Neutral interstitial beryllium in SrBeSbH (P3m1, no. 156) (72-site supercell) was studied in mTASK, where its maximum local spin moment equals 0.218 Bohr magnetons.